Calculated properties

1. amorphous InGaZnO4 of low density (5.53 g/cm³), O atom (bonded to 1 Ga and 3 Zn; 3.15 Å from the defect) at interstitial H (charge -1; as a hydroxyl; nearest metals Zn at 2.5 Å, Zn at 2.5 Å, Zn at 2.7 Å, Zn at 3.2 Å and Zn at 3.6 Å): HSE06 on r²SCAN geometries (remark: such values missed their lab check; a learned potential made the glass; it may ionize in a larger cell; metals trap two of the electrons, and in HSE06 such forms are almost never as stable as charge +1; includes a lasting rearrangement of the glass) ¹⁷O C_Q -2.54 MHz
2. amorphous multicomponent oxide with In, Ga and Zn cations in a mole ratio of 3:1:1, O atom (bonded to 4 In; 3.76 Å from the defect) at an O vacancy holding one H (charge -1; as H on metal; the missing O was bonded to 3 In; nearest metals In at 1.8 Å, In at 2.0 Å, In at 2.5 Å, Zn at 2.6 Å and In at 3.6 Å): LAK on r²SCAN geometries (remark: such values missed their lab check; a learned potential made the glass; metals trap two of the electrons, and in HSE06 such forms are almost never as stable as charge +1; the sign means little, as η is near 1) ¹⁷O C_Q -2.81 MHz
3. amorphous multicomponent oxide with In, Ga and Zn cations in a mole ratio of 1:3:6, O atom (bonded to 1 In, 1 Ga and 1 Zn; 3.66 Å from the defect) at interstitial H (charge +1; as a hydroxyl; nearest metals Ga at 2.4 Å, In at 2.6 Å, In at 2.6 Å, Zn at 2.7 Å and Zn at 2.9 Å): LAK on r²SCAN geometries (remark: such values missed their lab check; a learned potential made the glass) ¹⁷O C_Q 3.35 MHz
4. glassy Ga2O3, O atom (bonded to 3 Ga; 2.85 Å from the defect) at an O vacancy holding two H (charge 0; as two H on metals; the missing O was bonded to 3 Ga; nearest metals Ga at 1.6 Å, Ga at 1.8 Å, Ga at 2.7 Å, Ga at 2.8 Å and Ga at 3.4 Å): DFT (r2SCAN) (remark: such values missed their lab check; a learned potential made the glass) ¹⁷O C_Q 6.31 MHz, η (EFG) 0.45
5. amorphous ternary oxide containing indium and gallium in a mole ratio of 1 to 1, O atom (bonded to 3 In and 1 Ga at 1.93 to 2.57 Å), defect-free, quenched sample 2: r²SCAN with semicore states (remark: such values missed their lab check; a learned potential made the glass) ¹⁷O C_Q -2.77 MHz
6. amorphous multicomponent oxide with In, Ga and Zn cations in a mole ratio of 2:1:2, O atom (bonded to 3 In at 2.07 to 2.13 Å), defect-free, quenched sample 4: r²SCAN with semicore states (remark: such values missed their lab check; a learned potential made the glass; the sign means little, as η is near 1) ¹⁷O C_Q 4.93 MHz
7. amorphous In-Ga-Zn oxide (In:Ga:Zn = 2:2:1), O atom (bonded to 2 In, 1 Ga and 1 Zn at 1.94 to 2.22 Å), defect-free, quenched sample 8: LAK on r²SCAN geometries (remark: such values missed their lab check; a learned potential made the glass) ¹⁷O C_Q 1.28 MHz
8. amorphous ternary oxide containing indium and gallium in a mole ratio of 3 to 1, O atom (bonded to 4 In; 3.23 Å from the defect) at an O vacancy (charge 0; the missing O was bonded to 2 In and 1 Ga; nearest metals Ga at 1.6 Å, In at 2.0 Å, In at 2.6 Å, In at 2.9 Å and In at 3.7 Å): HSE06 on r²SCAN geometries (remark: such values missed their lab check; a learned potential made the glass) ¹⁷O C_Q 3.70 MHz
9. amorphous multicomponent oxide with In, Ga and Zn cations in a mole ratio of 2:1:1, O atom (bonded to 1 Ga and 3 Zn; 3.74 Å from the defect) at an O vacancy holding one H (charge -1; as H on metal; the missing O was bonded to 1 In, 1 Ga and 1 Zn; nearest metals Zn at 1.9 Å, In at 2.2 Å, Ga at 2.4 Å, Ga at 3.0 Å and Ga at 3.4 Å): DFT (r2SCAN) (remark: such values missed their lab check; a learned potential made the glass; metals trap two of the electrons, and in HSE06 such forms are almost never as stable as charge +1; includes a lasting rearrangement of the glass) ¹⁷O C_Q 4.05 MHz, η (EFG) 0.30
10. amorphous multicomponent oxide with In, Ga and Zn cations in a mole ratio of 3:1:2, O atom (bonded to 3 In and 1 Zn at 1.93 to 2.15 Å), defect-free, quenched sample 7: LAK on r²SCAN geometries (remark: such values missed their lab check; a learned potential made the glass; the sign means little, as η is near 1) ¹⁷O C_Q 0.41 MHz
11. amorphous ternary oxide containing indium and zinc in a mole ratio of 2 to 1, O atom (bonded to 3 In and 1 Zn; to 2 In and 1 Zn without the defect; 2.97 Å from the defect) at an O vacancy holding one H (charge -1; as H on metal; the missing O was bonded to 3 In; nearest metals In at 1.5 Å, In at 2.1 Å, In at 2.4 Å, Zn at 2.4 Å and In at 3.6 Å): DFT (r2SCAN) (remark: such values missed their lab check; a learned potential made the glass; it may ionize in a larger cell; metals trap two of the electrons, and in HSE06 such forms are almost never as stable as charge +1; includes a lasting rearrangement of the glass) ¹⁷O C_Q -1.52 MHz, η (EFG) 0.55
12. amorphous ternary oxide containing gallium and zinc in a mole ratio of 1 to 5, O atom (bonded to 4 Zn; 2.42 Å from the defect) at an O vacancy (charge +2; the missing O was bonded to 4 Zn; nearest metals Zn at 1.9 Å, Zn at 2.4 Å, Zn at 2.7 Å, Zn at 2.8 Å and Ga at 3.1 Å): LAK on r²SCAN geometries (remark: such values missed their lab check; a learned potential made the glass; includes a lasting rearrangement of the glass) ¹⁷O C_Q -1.67 MHz
13. amorphous multicomponent oxide with In, Ga and Zn cations in a mole ratio of 1:2:1, O atom (bonded to 2 Ga and 1 Zn; 3.21 Å from the defect) at interstitial H (charge -1; as H on metal; nearest metals Zn at 1.6 Å, In at 1.9 Å, Ga at 2.8 Å, In at 2.9 Å and In at 2.9 Å): DFT (r2SCAN) (remark: such values missed their lab check; a learned potential made the glass; usually not the lowest form at this charge) ¹⁷O C_Q 5.15 MHz, η (EFG) 0.61
14. amorphous In-Ga-Zn oxide (In:Ga:Zn = 5:1:3), O atom (bonded to 3 In and 1 Zn; 3.06 Å from the defect) at an O vacancy (charge 0; the missing O was bonded to 3 In; nearest metals In at 2.0 Å, Zn at 2.2 Å, In at 2.4 Å, In at 2.5 Å and In at 2.9 Å): LAK on r²SCAN geometries (remark: such values missed their lab check; a learned potential made the glass; the structure isn't a minimum in HSE06; it may ionize in a larger cell) ¹⁷O C_Q 2.61 MHz
15. amorphous multicomponent oxide with In, Ga and Zn cations in a mole ratio of 3:2:1, O atom (bonded to 1 In, 2 Ga and 1 Zn at 1.91 to 2.12 Å), defect-free, quenched sample 1: DFT (r2SCAN) (remark: such values missed their lab check; a learned potential made the glass) ¹⁷O C_Q 2.53 MHz, η (EFG) 0.42
16. amorphous multicomponent oxide with In, Ga and Zn cations in a mole ratio of 1:3:2, O atom (bonded to 2 In and 1 Ga; 3.45 Å from the defect) at an O vacancy holding two H (charge +2; as one H on metal and a hydroxyl; the missing O was bonded to 2 In, 1 Ga and 1 Zn; nearest metals Ga at 1.7 Å, In at 2.2 Å, Zn at 2.6 Å, In at 2.7 Å and Ga at 3.7 Å): DFT (r2SCAN) (remark: such values missed their lab check; a learned potential made the glass) ¹⁷O C_Q 4.71 MHz, η (EFG) 0.23